DFT results

Cs₂AgTaSe₄ in Fddd, orthorhombic by HSE06 → calculated energy band gap 2.97 eV
Pb2SnSTe2 in Cm by r2SCAN (remark: doubtful: the cells may differ in a second way, such as a distortion that only some of them made, so their differences needn't come from the stated change) → calculated energy band gap 0.79 eV